SevenNet-0 (machine-learned potential) run on Ga7P5As2 in R3m finished: B0 = 69 GPa
DFT-PBEsol run on WPt in P4/nmm finished: B0 = 306 GPa